Calculated properties

Crystal  Space group  System  Method  Remark  Calculated energy band gap [eV]
AuCoF6  P-1  sheet, layer count 3  HSE12  -  3.19
Ba3SiS4O  R3m  -  DFT-PBEsol  -  2.76
Ti4CrN5  I4/mmm  (110) surface, 8.4 Å film  hybrid DFT (HSE06)  not the ground state  0.00
Hf3Ni2Si4  C2/m  -  hybrid DFT (HSE06)  -  0.00
Pt2CuAl  I4/mmm  (100) surface, 6.0 Å film  SOGGA  -  0.00
CsRb2MgBr5(100) surface  Immm  10.5 Å slab  EV93  -  3.29
LaBiO4  C2/c  -  hybrid DFT (HSE06)  -  2.63
hexagonal SrNiO3  -  -  HSE12  -  3.56
K2HfH6(10-10) surface  P-62m  21.7 Å slab  TASK  doubtful: the result may have an error that comes from the set-up or the analysis  3.81
HfTi2SiC4  P3m1  -  hybrid DFT (HSE06)  -  1.35
SnGe2SiSe4S4  P2  -  hybrid DFT (HSE06)  -  2.97
Si2GeSn  Fmm2  -  DFT (r2SCAN)  doubtful: the gap is so narrow that the bands may be crossed or inverted  0.04